{"formula": "rhombohedral Ni4As3Se5", "sg": "R3", "xc": "WC", "average DOS within approximately ±0.4 eV of the Fermi level [states/eV per atom]": 0.526}
{"formula": "trigonal TiZrHfN3", "sg": "P3m1", "case": "neutral point defect V_Ti, supercell size: 24 atoms", "xc": "DFT (PBEsol)", "average DOS within approximately ±0.4 eV of the Fermi level [states/eV per atom]": 0.299}
{"formula": "hexagonal WTaTe4", "sg": "P-6m2", "case": "point defect I_Te (next to 3 W), doped with 6.25% iodine", "xc": "DFT-LDA", "remark": "doubtful: the cells may differ in a second way, such as a distortion that only some of them made, so their differences needn't come from the stated change", "average DOS within approximately ±0.4 eV of the Fermi level [states/eV per atom]": 0.447}
{"formula": "β-AuTi3", "sg": "Pm-3n", "case": "point defect Cu_Au, 1 of 8 replaced", "xc": "WC", "average DOS within approximately ±0.4 eV of the Fermi level [states/eV per atom]": 1.158}